Formula & Symmetry & Theory & Remark & Mixing enthalpy with respect to P21/c C₄N₂H₁₂Br and P21/c C₄N₂H₁₂Cl [meV atom⁻¹] \\
\hline
C₁₆N₈H₄₈Br₃Cl & P1 & DFT-LDA & doubtful: it includes the strain energy of another functional's geometry & 0.424 \\